## bare GaN(10-10), surface Ga atom (bonded to 3 N, and to Cl of the adsorbate; 0.1 Å below the adsorbate-free surface's top heavy atom; one of 2 alike) beside intact adsorbed ZrCl4, coverage 1.01 per nm²
r2SCAN ΔSCF on r2SCAN+rVV10 geometries results
remark: its lab check passed, but had no case like this
core-level Ga 2p3/2 binding-energy shift (relative to the substrate's own line): 0.99 eV
initial-state part of the Ga 2p3/2 shift (relative to the substrate's own line): 0.92 eV
final-state (screening) part of the Ga 2p3/2 shift (relative to the substrate's own line): 0.07 eV

## bare β-Ga2O3(010), surface Ga atom (bonded to 3 O, and to O of the adsorbate; 0.2 Å below the adsorbate-free surface's top heavy atom) beside intact adsorbed MoO2Cl2, coverage 0.73 per nm²
HSE06 ΔSCF on r2SCAN+rVV10 geometries results
remark: its lab check passed, but had no case like this; the surface is metastable, as it has a lower form; at best metastable, as a reacted form is lower
core-level Ga 2p3/2 binding-energy shift (relative to the substrate's own line): -0.43 eV